bond cleavage in N<sub>2</sub>O* yielding N<sub>2</sub>* and O* on the (111) facet of Ir after preadsorption of 1.9 C5H4Et per nm² (simulation cell of 1.61 nm² in the surface plane) was studied in rev-vdW-DF2 (remark: this method missed its lab check on clean surfaces' barriers; no saddle was found on the path; the clean surface's cell may differ in width), where its adsorbate-induced change in the proposed pathway's maximum energy with respect to the clean surface (gas reference) equals -0.32 eV.